With r2SCAN, we obtain for KHTeO3 in P-1, no. 2 a K 3p orbital occupancy per atom of 6.0, a mean energy of the filled potassium 3p states measured from the valence band edge of -11.80 eV, a H 1s orbital occupancy per atom of 0.3, a mean energy of the filled hydrogen 1s states measured from the valence band edge of -6.20 eV, a Te 5s orbital occupancy per atom of 1.3 and a mean energy of the filled tellurium 5s states measured from the valence band edge of -8.18 eV.
Calculations on C9H24Ga2N2 in P2/c with r2SCAN+rVV10 yield a N 2p orbital occupancy per atom of 3.2, a mean energy of the filled nitrogen 2p states measured from the valence band edge of -4.48 eV, a H 1s orbital occupancy per atom of 0.7, a mean energy of the filled hydrogen 1s states measured from the valence band edge of -5.14 eV, a Ga 4s orbital occupancy per atom of 0.9 and a mean energy of the filled gallium 4s states measured from the valence band edge of -4.87 eV.
With r2SCAN+rVV10, we obtain for RbFrS2 in Imm2, no. 44 a Rb 4p orbital occupancy per atom of 6.0, a mean energy of the filled rubidium 4p states measured from the valence band edge of -11.34 eV, a S 3p orbital occupancy per atom of 4.9 and a mean energy of the filled sulfur 3p states measured from the valence band edge of -2.16 eV.
Calculations on TaAsO4 in Pnna, no. 52 with r2SCAN yield an O 2p orbital occupancy per atom of 4.9 and a mean energy of the filled oxygen 2p states measured from the valence band edge of -3.00 eV.
Calculations on Bi7Sn2In12 in P-6, no. 174 with r2SCAN+rVV10 yield a Sn 5p orbital occupancy per atom of 2.1, a Bi 6s orbital occupancy per atom of 1.8, an occupied Bi 6s band centre relative to E_F of -10.77 eV, a Bi 6p orbital occupancy per atom of 3.1 and an occupied Bi 6p band centre relative to E_F of -2.81 eV.
With r2SCAN+rVV10, we obtain for Pd2FrCl8 in P2/m, no. 10 a Pd 4d orbital occupancy per atom of 8.4, an occupied Pd 4d band centre relative to E_F of -3.39 eV, a Cl 3p orbital occupancy per atom of 5.3 and an occupied Cl 3p band centre relative to E_F of -2.08 eV.
With r2SCAN+U, we obtain for K2CaPu3O12 in P-1 an O 2p orbital occupancy per atom of 4.5 and a mean energy of the filled oxygen 2p states measured from the valence band edge of -2.32 eV.
With r2SCAN, we obtain for Ga5In2 in C2/m, no. 12 a Ga 4p orbital occupancy per atom of 2.0 and an occupied Ga 4p band centre relative to E_F of -3.82 eV.
With r2SCAN+rVV10, we obtain for C34H42Cl2N2 in P-1 a Cl 3p orbital occupancy per atom of 5.1 and a mean energy of the filled chlorine 3p states measured from the valence band edge of -3.50 eV.
With r2SCAN, we obtain for Ir3RhHf4 in I4/mmm, no. 139 a Hf 5d orbital occupancy per atom of 2.9, an occupied Hf 5d band centre relative to E_F of -3.58 eV, a Rh 4d orbital occupancy per atom of 8.3, an occupied Rh 4d band centre relative to E_F of -3.28 eV, an Ir 5d orbital occupancy per atom of 8.0 and an occupied Ir 5d band centre relative to E_F of -3.61 eV.
Calculations on In6Rh5 in Immm, no. 71 with r2SCAN yield a Rh 4d orbital occupancy per atom of 8.5, an occupied Rh 4d band centre relative to E_F of -2.46 eV, an In 5s orbital occupancy per atom of 1.0, an occupied In 5s band centre relative to E_F of -6.70 eV, an In 5p orbital occupancy per atom of 2.0 and an occupied In 5p band centre relative to E_F of -3.93 eV.
With r2SCAN+rVV10, we obtain for TiMnCs2Se4 in Fddd, no. 70 a Cs 5p orbital occupancy per atom of 6.0, a mean energy of the filled cesium 5p states measured from the valence band edge of -8.35 eV, a Mn 3d orbital occupancy per atom of 5.3, a mean energy of the filled manganese 3d states measured from the valence band edge of -2.79 eV, a Ti 3d orbital occupancy per atom of 2.7 and a mean energy of the filled titanium 3d states measured from the valence band edge of -2.18 eV.